Simulation summary

| Compound | Space group | System | Method | Remark | Result |
|---|---|---|---|---|---|
| solid V2(C8H6)(C5H5)2 (C8H6 has SMILES C1=CC2=CC=CC2=C1) | - | molecular crystal, space group P21/c, 4 formula units per primitive cell | rev-vdW-DF2 | the crystal's bond lengths may be wrong, to judge by measurements | average vanadium–carbon bond length 2.263 Å; shortest C···H contact between neighbouring molecules 2.56 Å; shortest nonbonded H...H distance between molecules 2.20 Å; shortest nonbonded C...C distance between molecules 3.43 Å; shortest V···C contact between neighbouring molecules 4.22 Å |
| free-standing (-111) slab of monoclinic (P21/c) ZrO2 with 6 cation layers | - | bare, doped with 2 Sc for Zr and 1 O vacancy per 44 Å² cell, dopants in the outermost cation layer | r2SCAN+rVV10 | not checked against measurements | effective coordination number averaged over Sc sites 5.3; mean distance from Sc to its bonded neighbours 2.111 Å; mean Bader charge q_B of scandium 2.09 e; nearest-neighbor Sc–Sc distance 3.26 Å; minimum distance r_min from Sc to the O vacancy site 2.27 Å; average change in bond vectors far from the dopants 0.01 Å |
| α-Al2O3 | R-3c | Cl on O's site next to Ge on Al's site, charge -1, spin 1/2, about C1 symmetry, nucleus: Ge with 3 O at 2.01 to 2.10 Å and 1 Cl at 2.65 Å, part of the defect and with the most spin | r2SCAN on HSE06 geometries | - | ⁷³Ge quadrupolar coupling constant 154 MHz; Voronoi spin population of the atom 0.538 electrons |
| non-crystalline SiO2 bearing 4.1 surface OH groups per nm² | - | reaction (O)2GaMe* + H2O → (O)2Ga(OH)* + CH4 (co-reactant's ligand exchange; following O-H* + GaMe3 → O-GaMe2* + CH4 and then O-H* + O-GaMe2* → (O)2GaMe* + CH4; the grafted Ga is bonded to two O of the surface), 1.45 nm² cell | transition-state theory on RPBE//r2SCAN+rVV10 | r2SCAN+rVV10 missed its lab check on barriers; one patch of a glass that a learned potential made | common logarithm of the reaction rate in s⁻¹ per open site under 1 Torr of reactant gas at 200 °C -7.5; common logarithm of the reaction rate in s⁻¹ per open site under 1 Torr of reactant gas at 300 °C -5.8; common logarithm of the reaction rate in s⁻¹ per open site under 1 Torr of reactant gas at 400 °C -4.6; decadic logarithm of the unimolecular rate constant (s⁻¹) for reaction of the adsorbed complex at 100 °C -8.2; decadic logarithm of the unimolecular rate constant (s⁻¹) for reaction of the adsorbed complex at 200 °C -3.8; decadic logarithm of the unimolecular rate constant (s⁻¹) for reaction of the adsorbed complex at 300 °C -0.8 |
| monoclinic β-Ga2O3 (C2/m) with 4.17% of the Ga atoms replaced by Pb (1.6×10²¹ cm⁻³) | - | periodic array of neutral dopants, site beside 6 O, at the undoped r2SCAN lattice, site symmetry m, no spin-orbit coupling | HSE06 on r2SCAN geometries | not checked against measurements; another form is close in energy, and other methods may prefer it | computed gap between occupied and unoccupied bands of the doped supercell at the sampled k-points 0.716 eV |
| antiferrodistortive strontium titanium oxide | - | Cr_Ti defect, net spin 0 μB at charge +2 and 1 μB at charge +1 | DFT-r2SCAN | the same atoms are lower as another defect; depends on the cell's size; may include a distortion of the host itself; such values missed their lab check | emission bandwidth at 0 K for electron capture by a center of charge +2 0.50 eV |
| hafnium zirconate (HfZrO4) | Pc, No. 7 | W_Hf–Y_Zr, polar orthorhombic phase, Hf and Zr in alternate (001) planes, charge -1, spin 1, about C1 symmetry, nucleus: Zr with 7 O at 2.04 to 2.25 Å, 3.44 Å from the atom with the most spin | DD-PBE0 on HSE06 geometries | hardly checked against measurements for such a metal; the isotropic part lacks core polarization | axial hyperfine parameter b of ⁹¹Zr (defined by A∥ = a + 2b) -0.34 MHz |
| InAl3P4 | P-43m, No. 215 | Mn_Al defect, an ordered alloy | r2SCAN with HSE06 band edges | such peaks were too low in GaN; this method missed its lab check on levels | PL peak position for radiative electron capture by the 0 charge state 1.31 eV |
| vitreous GeSe | - | reaction Ge-Ge + NH3 → Ge-NH2 + H-Ge of one molecule with one Ge-Ge bond, at one 2.6 Å bond picked as typical, with the attacked Ge bonded to 3 Se and 1 Ge, and the leaving Ge to 2 Se and 1 Ge at angles of 94° and 103° to the bond | r2SCAN+rVV10 | this method missed its lab check on reaction energies; a learned potential made the glass; the attacked bond doesn't fully break | reaction Gibbs energy at 25 °C and 1 bar partial pressure of each gas 1.99 eV; reaction Gibbs energy at 400 °C and 1 bar partial pressure of each gas 2.60 eV; reaction Gibbs energy at 900 °C and 1 bar partial pressure of each gas 3.35 eV |
| Ge(111), with one H on each top Ge atom | - | etch step (*Ge)GeF3 → *GeF + GeF2(g) (GeF2 leaving), 1.25 nm² cell | HSE06-D3(BJ)//r2SCAN+rVV10 | its k-points omit Γ, so the gap may be too wide | bottom of the slab's unoccupied states relative to vacuum at the end of the step, with any evolved gas removed -3.36 eV |
| amorphous indium-zinc oxide (2:1 In:Zn) | - | O atom (bonded to 3 In and 1 Zn; 3.95 Å from the defect) at interstitial H (charge -1; as H on metal; nearest metals In at 1.8 Å, In at 2.1 Å, In at 2.4 Å, Zn at 3.0 Å and Zn at 3.1 Å) | DFT-r2SCAN | such values missed their lab check; a learned potential made the glass; usually not the lowest form at this charge | electric quadrupole coupling constant C_Q of the O-17 nucleus -3.47 MHz; quadrupolar asymmetry parameter η_Q 0.26 |
| 4H-carborundum | P63mc, No. 186 | As_Si–P_C, on the hexagonal site of C and the quasi-cubic site of Si, net spin 0 μB at charge +2 and 1 μB at charge +1, in a metastable form at charge +2 | DFT-HSE06 | the same atoms are lower as another defect; one charge is never the lowest (negative U); the pair isn't bound at some charges | ΔQ (+2/+1) 2.24 amu^½ Å; ΔR_max between charge states +2 and +1 0.23 Å |
| bare Mo(110) surface | - | ordered monolayer of the carboxylic acid C12H25NO2 (R-COOH → RCOO* + ½ H2, R = 11-aminoundecyl), 3.58 molecules per nm², 1 per cell | rev-vdW-DF2 | a carboxylate has bent over, and binds through its carbon too | number of gauche defects in the chains 0 per cell; mean number of surface anchoring bonds 6 per molecule; mean d(O_mol–Mo_surf) 2.17 Å; mean d(C_mol–Mo_surf) 2.40 Å |
| amorphous In-Ga-Zn-O (In:Ga:Zn = 1:1:2) | - | Ga atom (neighbours O at 1.91, 1.92, 1.95 and 1.96 Å; H at 1.66 Å; nearest metal Ga at 3.17 Å; 1.66 Å from the defect) at interstitial H (charge -1; as H on metal; nearest metals Ga at 1.7 Å, In at 1.9 Å, Zn at 2.8 Å, Zn at 2.9 Å and Zn at 3.2 Å) | LAK ΔSCF on r2SCAN geometries | not checked against measurements; a learned potential made the glass; usually not the lowest form at this charge; without the cell's charged background, about 0.2 eV higher per unit of positive charge | Ga 2p BE shift vs. mean Ga BE of the defect-free film -0.04 eV |
| O_i defect in amorphous In-Ga-Zn oxide, cation ratio In:Ga:Zn = 1:1:4 | - | - | HISS | a learned potential made the glass; not checked against measurements; it may sooner change its charge at some sites; a lower hop is often missed | standard deviation over sites of the lowest single-hop barrier (charge -2, the spare oxide ion moves on) 0.29 eV |
| Cl-covered monoclinic HfO2(-111), 9.2 Cl atoms/nm² | - | reaction Hf* + 4 Cl* + 4 CF3COOH(g) → Hf vacancy + Hf(CF3COO)4(g) + 4 HCl(g) at a top Hf atom (originally bonded to 4 O and 3 Cl), 1.31 nm² cell | ωB97M-V//r2SCAN+rVV10 | r2SCAN+rVV10 missed its lab check on which materials etch; includes the strain of a crowded layer; may include a rearrangement of the surface | energy of the overall reaction per atom removed 1.54 eV |